DFT results

At the r2SCAN level, Gd6Mg23C (Fm-3m, no. 225) shows a Fermi-level density of states of 0.49 per eV per atom.